DFT results

crystal	symmetry	method	result
CdCo(AsO₄)(OH)	Pnma, No. 62	HSE	highest Co on-site moment magnitude within atom-centered spheres 2.59 μB
C₂H₂₀CuLi₂N₆O₂₂P₆	P1̄, No. 2	HSE	highest Cu on-site moment magnitude within atom-centered spheres 0.81 μB
C₄₀H₂₄CuN₆O₆	P1̄, No. 2	HSE	highest Cu on-site moment magnitude within atom-centered spheres 0.71 μB
MgNb₄S₈	P6₃/mmc, No. 194	HSE	highest Nb on-site moment magnitude within atom-centered spheres 0.16 μB